Calculated properties

amorphous oxide of In and Ga in the atomic ratio 1:5, Ga atom (bonded to 4 O at 1.80 to 1.88 Å) (the higher in coupling of 2 such), no defects, quench #4
functional: r²SCAN with semicore states
remark: such values missed their lab check; a learned potential made the glass
quadrupole coupling C_Q of ⁷¹Ga: 26.8 MHz

alpha-Al2O3 [R-3c], Sc on Al's site, charge -1, 1 unpaired electron, no free-carrier scattering, 1e20 defects/cm³
functional: HSE06 (partly with r²SCAN force constants) + T-matrix and Boltzmann transport
remark: the same calculation in r2SCAN missed its lab check on dopants that give free carriers; the defect's scattering is probably a little low; leaves out scattering by the defect's spin or reorientation
mean phonon-defect scattering rate from the force-constant change alone (2 THz): 0.95 ns⁻¹
mean phonon-defect scattering rate from the force-constant change alone (3 THz): 5.4 ns⁻¹
mean phonon-defect scattering rate from the force-constant change alone (4 THz): 21 ns⁻¹
mean phonon-defect scattering rate from the force-constant change alone (6 THz): 140 ns⁻¹
mean phonon-defect scattering rate from the force-constant change alone (8 THz): 120 ns⁻¹
mean phonon-defect scattering rate from the force-constant change alone (12 THz): 130 ns⁻¹

reaction Co(cyclo[C(CHCH3)CHCHCHCH])(EtCp)* → Co(EtCp)* + cyclo[C(CHCH3)CHCHCHCH]* on Si-terminated CoSi2(111) precovered with 16.1 Si per nm², surface cell area 1.49 nm²
functional: rev-vdW-DF2
remark: this method puts whole depositions too far uphill
reaction energy (each species adsorbed separately): -1.30 eV

MgO [Fm-3m], Zr on Mg's site, charge 0, spin 1, about D4h symmetry, nucleus: O with 5 Mg at 1.98 to 2.12 Å and 1 Zr at 2.28 Å, 2.28 Å from the atom with the most spin, mean of 2 alike
functional: DD-PBE0 on HSE06 geometries
isotropic ¹⁷O hyperfine coupling a: -0.54 MHz
axial ¹⁷O hyperfine coupling b (A∥ = a + 2b): 3.25 MHz
quadrupole coupling eQVzz/h of ¹⁷O: -0.10 MHz
net spin on the atom (in its Voronoi cell): 0.104 electrons

β-Si3N4(0001) with 6.0 OH and 6.0 NH per nm², after replacing 6.0 OH per nm² by Br, reaction OH(surface) + 1/2 Br2(g) → Br(surface) + 1/2 O2(g) + 1/2 H2(g), 1.50 nm² surface cell
functional: r²SCAN+rVV10
remark: not checked against measurements; the starting surface has a lower form
mean reaction energy (from zero up to this coverage): 2.29 eV

amorphous oxide of In and Zn in the atomic ratio 5:1, O atom (neighbours Zn at 1.88 Å (which has 4 O), In at 2.02 Å (5 O), In at 2.08 Å (6 O); 3.49 Å from the defect) at an O vacancy (charge +2; the missing O was bonded to 4 In; nearest metals In at 2.3 Å, In at 2.7 Å, In at 2.7 Å, In at 2.9 Å and In at 3.5 Å)
functional: HSE06 ΔSCF on r²SCAN geometries
remark: not checked against measurements; a learned potential made the glass; includes a lasting rearrangement of the glass; without the cell's charged background, about 0.2 eV higher per unit of positive charge
core-level O 1s binding-energy shift (relative to its element's mean in the defect-free film): -0.08 eV

a shorted capacitor of polar (Pca21) Hf0.5Zr0.5O2 (111) between Ru(0001) electrodes, 6 cation planes thick, ordered alloy, hcp Ru strained to fit the film, abrupt single-domain model, polarization counted from cubic fluorite, with In in place of all the outermost cations and 1/2 O removed for each outermost cation at its top interface, polarized away from the top interface
functional: r²SCAN+rVV10
remark: not checked against measurements
out-of-plane zero-field polarization of the structure in the film's middle (counted from cubic fluorite): 24.2 μC/cm²
electric displacement field in the film's middle: 22.1 μC/cm²
out-of-plane strain in the film's middle (relative to the bulk at the same in-plane lattice): 0.0 %
mean out-of-plane polar cation-anion offset in the bulk: 0.17 Å

α-cristobalite SiO2(101) with 4.9 single silanols per nm², band of the O-H stretch of weakly hydrogen-bonded OH bonded to Si (the higher in wavenumber of 2 such; one mode per cell) at the reacting site after the step O-Ru(C5H5)* + H2O + H2O → O-Ru(OH)* + CpH + H2O (earlier: RuCp2 binds at O-H and loses Cp as CpH), 1.6 nm² cell
functional: DFT-PBEsol
remark: not checked against measurements; the product may have lower forms
infrared intensity (per cell, field normal to the surface): 15 km/mol

Ga2 O3 [R-3c, No. 167], corundum structure, uniaxial tension along [10-10], all other stress components relaxed
functional: DFT-PBEsol
remark: not checked against measurements
engineering tensile strain at the peak stress: 10 %

transition state of the gas-phase oxidative addition Rh(EtCp) + H2O → RhH(EtCp)(OH), S = 0 pathway
functional: ωB97X-D3(BJ)
O-H distance (breaking bond): 1.34 Å
O-H Mayer bond order (breaking bond): 0.39
Rh-O distance (forming bond): 2.07 Å
Rh-O Mayer bond order (forming bond): 0.48
Rh-H distance (forming bond): 1.61 Å
Rh-H Mayer bond order (forming bond): 0.59

cluster of 3 Ir atoms on the bare monoclinic WO3(001) surface, most stable configuration found, no reaction with the surface
functional: rev-vdW-DF2
remark: the same calculation in r2SCAN+rVV10 missed its lab check
energy per atom relative to the bulk metal: 2.96 eV
binding energy per atom against free atoms (positive if bound): 4.75 eV

Re [P63/mmc], free-standing 0.74 nm diameter [2-1-10] nanowire, 8 atoms per repeat, 300 K, current along the wire
functional: DFT (r2SCAN)
remark: not checked against measurements; partly reconstructed from the ideal cut
ballistic conductance: 6.86 G₀
ballistic conductance per cross-sectional area: 1.25 ×10¹⁵ S/m²
ratio to the bulk's ballistic conductance per area: 1.12
ratio to the bulk's conductivity (at the same constant relaxation time): 1.14

bare Pt(111), ordered monolayer of the alcohol C4H10O (R-OH → RO* + ½ H2, R = butyl), 3.75 molecules per nm², 1 per cell
functional: rev-vdW-DF2
remark: not checked against measurements
reaction energy per molecule (from the uncoated surface and the gas, negative if favourable): 0.05 eV
reaction energy per area (from the uncoated surface and the gas, negative if favourable): 0.2 eV/nm²
work function of the uncoated surface: 5.98 eV

monoclinic HfO2 [P21/c], C on O's site next to Sn on Hf's site, on the O site with 3 Hf neighbours at a mean 2.08 Å, net spin 0 μB at charge +2 and 1 μB at charge +1, in a metastable form at charge +2
functional: DFT (r2SCAN)
remark: a lower electronic state was found; one charge is never the lowest (negative U); the host also self-traps holes; such barriers missed their lab check, and real ones can be far lower
classical capture barrier from the configuration-coordinate curves (hole capture at charge +1): 0.04 eV
Marcus capture barrier (hole capture at charge +1): 0.01 eV

vacuum-separated ZrO2 (001) slab containing 6 cation planes and constructed from the non-centrosymmetric orthorhombic structure (space group Pca2_1), polar axis c, with 2 × (OH⁻ added on the positive face and H⁺ added on the negative face) per 27 Å² cell, faces named by its polarization as cut
functional: r²SCAN on r²SCAN+rVV10 geometries
remark: not checked against measurements; the film left that phase as it relaxed, and what it became depends on the search; rough, as the bare film leaves this phase
energy change from the bare film (per pair of charges put on the faces, taking up H2O, negative if favorable): -1.940 eV

Si, Pt_Si-Se_Si, charge 0, spin 1, about C3v symmetry, nucleus: Se with 3 Si at 2.42 Å and 1 Pt at 2.50 Å, part of the defect, 2.5 Å from the atom with the most spin
functional: PBEsol on HSE06 geometries
remark: the ground state is unsure; a mean over unlike nuclei or directions; not a gapped ground state in this method; sensitive to the k-mesh; rough, as it's sensitive to the k-mesh; the isotropic part lacks core polarization; in a test radical the isotropic part was over 25% off the all-electron value
isotropic ⁷⁷Se hyperfine coupling a: 406 MHz
axial ⁷⁷Se hyperfine coupling b (A∥ = a + 2b): 1.30 MHz

clean Al(111), ordered monolayer of the thiol C8H18S (R-SH → RS* + ½ H2, R = octyl), 3.63 molecules/nm², 1 per cell
functional: rev-vdW-DF2
remark: this kind of calculation missed its lab check; such changes were mostly too negative; a thicker slab binds a little more weakly
change in work function on coating: -0.86 eV

amorphous In-Ga-Zn oxide (In:Ga:Zn = 2:1:1), Zn atom (bonded to 5 O; 3.93 Å from the defect) at an O vacancy (charge +2; the missing O was bonded to 3 In and 1 Zn; nearest metals In at 2.2 Å, In at 2.4 Å, In at 2.4 Å, Zn at 2.9 Å and Ga at 3.5 Å)
functional: HSE06 on r²SCAN geometries
remark: such values missed their lab check; a learned potential made the glass; includes a lasting rearrangement of the glass
quadrupole coupling C_Q of ⁶⁷Zn: -17.2 MHz

bare Ta(110), ordered monolayer of the phosphonic acid C18H39O3P (R-PO(OH)2 → RPO3* + H2, R = octadecyl), 5.21 molecules per nm², 2 per cell
functional: rev-vdW-DF2
number of gauche bonds in the tails: 0 per cell
mean number of bonds to the surface: 5.5 per molecule
mean bond length from the molecule's O to the surface's Ta: 2.30 Å

SiH3Cl on Ni/Si-terminated NiSi(111) with 8.6 preadsorbed CO per nm², surface cell area 1.16 nm²
functional: r²SCAN+rVV10//rev-vdW-DF2
remark: the same calculation in rev-vdW-DF2 missed its lab check on clean surfaces; the surface itself rearranges
adsorption energy (negative if bound): -0.43 eV
change in adsorption energy from the clean surface (positive if weaker): -0.06 eV

interstitial-type H defect near the boundary of non-crystalline Y2O3 on non-crystalline SiO2, 3.9 Å deep in the amorphous SiO2 measured from interface #1, number of bonds: 1 to O for charge +1 e, 1 to Si for charge -1 e
functional: HISS
remark: one site in one model; a metastable level in HSE06; the same calculation in HSE06 missed its lab check
transition level above valence band of amorphous Y2O3 (+1/0): 4.26 eV

ALD surface step CH3OH* + Cl* → CH3O* + HCl* on Mo(321) with 7.2 nm⁻² of preadsorbed Cl, surface cell area 1.11 nm²
functional: harmonic transition-state theory on optB88-vdW//rev-vdW-DF2
remark: the same calculation in rev-vdW-DF2 missed its lab check on clean surfaces' barriers; the barrier may be too high, as the path starts above the reactants' lowest state
log10 of the forward rate constant in s⁻¹ (200 °C, per site at unit coverages): 2.0
log10 of the forward rate constant in s⁻¹ (300 °C, per site at unit coverages): 3.7
log10 of the forward rate constant in s⁻¹ (400 °C, per site at unit coverages): 5.0
log10 of the backward rate constant in s⁻¹ (300 °C, per site at unit coverages): 8.0

GaAlAs2 (space group P-4m2) with 12.5% of the Al atoms replaced by C (1.4×10²¹ cm⁻³), ordered alloy supercell, periodic charge-neutral doping, pristine r2SCAN lattice constants, SOC not included
functional: DFT (r2SCAN)
remark: not checked against measurements
band velocity relative to the undoped band's (corrected for the array's band folding, conduction band, at the level that one electron per dopant would reach): 0.88
spectral weight kept by the unfolded band (conduction band, at the level that one electron per dopant would reach): 67 %
share of the band on C (conduction band, at the level that one electron per dopant would reach): 8.3 %
share of the band on the replaced atom before doping (conduction band, at the level that one electron per dopant would reach): 1.3 %

reaction SiH(OSiH3)(SiH3)-SiH3 + NH2O⁻ (Si-Si cleavage, aqueous, Si native oxide cluster model), plus 3 explicit H2O, etchant conc. 1 M, proceeding associatively
functional: B3LYP-D4/C-PCM
remark: this method missed its lab check
Gibbs energy rise at 25 °C (between the two points that set ωB97M-V's barrier): 42.7 kJ/mol

clean Ru(0001), C atom (in C3H9Si; bonded to 3 H and Si) of the adsorbed product of the step SiMe3(NMe2) → SiMe3* + NMe2*, adsorbed at a surface density of 0.99 × 10¹⁴ per cm²
functional: PBEsol ΔSCF on r²SCAN+rVV10 geometries
remark: its lab check passed, but had no case like this; the product may have lower forms
core-level C 1s binding energy (from the Fermi level, calibrated to one measured line): 283.71 eV

Cl-terminated Si0.5Ge0.5(100)-(2×1) with one Cl per dimer atom, etch step H(g) → H (on the site's neighbour Si), with the surface's Ge-Si parted (the first reaction of H• near the Ge-Si back bond of (*Si)2(*SiCl)GeCl), near the site: one Si that starts bonded to Si at 2.34, Ge at 2.39, Ge at 2.40 and Ge at 2.40 Å, 1.22 nm² cell
functional: r²SCAN+rVV10
remark: this method missed its lab check on barriers; another bond may react more easily; one random arrangement of the alloy; semilocal DFT tends to lower or remove radicals' barriers; the saddle may be that of another motion
activation barrier (from the adsorbed state): 0.01 eV
transition-state energy (relative to the separated reactants): -0.07 eV
reverse barrier: 1.14 eV
overall barrier (largest rise from any state to a later one): 0.01 eV

rutile SnO2, Al_Sn-Sb_Sn, charge +1, spin 1/2, about C1 symmetry, nucleus: Sn with 6 O at 2.06 to 2.09 Å, 3.67 Å from the atom with the most spin
functional: PBEsol on HSE06 geometries
net spin on the atom (in its Voronoi cell): -0.002 electrons

orthorhombic Hf0.5Zr0.5O2 between TiN(111) electrodes with 5.6 more O per nm², Ti atom (bonded to 3 N at 2.03 to 2.08 Å, 1 O at 2.37 Å and 1 Si at 2.54 Å; bonded to the added Si; in the electrode's outer plane that the polarization points towards) at Si on Hf's site (2.0 Å into the orthorhombic Hf0.5Zr0.5O2 from the electrode's outer plane that the polarization points towards) in a stack
functional: r²SCAN ΔSCF
remark: atoms' shifts narrowly missed their lab check; one small model of the interface; the oxide has a head-to-head domain wall; includes a wider rearrangement of the stack; atoms move off their sites
core-level Ti 2p3/2 binding energy (from the Fermi level, calibrated to one measured line): 454.38 eV
core-level Ti 2p binding-energy shift (relative to the mean line inside the electrode without the defect): -0.77 eV

N1 V2 [P-31m, No. 162], vacancy-assisted Be migration, on the V sublattice, in a pair with one V vacancy
functional: RPBE on r²SCAN geometries
remark: not checked against measurements; a structure wasn't relaxed in its final electronic state
solute-vacancy binding energy (positive if they attract): 0.37 eV

gaseous WF5, name: tungsten pentafluoride
functional: binary-encounter-Bethe (BEB) theory on G0W0 levels//ωB97X-D3(BJ)
remark: not checked against measurements
peak total electron-impact ionization cross section: 9.99 Å²
electron energy at the peak of the ionization cross section: 114 eV

GaF3(01-12) surface at a six-coordinate site, ligand transfer F* + SiHCl(CH3)2 → Cl* + SiHF(CH3)2, which hands Cl to a top Ga atom (originally bonded to 6 F), 2.01 nm² surface cell
functional: transition-state theory on rev-vdW-DF2//r²SCAN+rVV10
remark: r2SCAN+rVV10 missed its lab check on barriers; a lower path may exist
log10 of the rate of crossing the barrier in s⁻¹ (from the gas at 1 Torr, per free site, 150 °C): 1.3
log10 of the rate of crossing the barrier in s⁻¹ (from the gas at 1 Torr, per free site, 250 °C): 1.1
log10 of the rate of crossing the barrier in s⁻¹ (from the gas at 1 Torr, per free site, 350 °C): 1.0
log10 of the rate constant of crossing the barrier in s⁻¹ (from the adsorbed state, 150 °C): 2.3
log10 of the rate constant of crossing the barrier in s⁻¹ (from the adsorbed state, 250 °C): 4.3
log10 of the rate constant of crossing the barrier in s⁻¹ (from the adsorbed state, 350 °C): 5.6

4H-SiC (P63mc) with Ti on 1.56% of the C sites (7.6×10²⁰ cm⁻³), periodic array of neutral dopants, site beside 4 Si (quasi-cubic), at the undoped r2SCAN lattice, site symmetry m, no spin-orbit coupling
functional: LAK on r²SCAN geometries
remark: the same calculation in HSE06 missed its lab check; other states lie between the host-like edges
calculated change in the band gap on doping (between the host-like band edges): 0.129 eV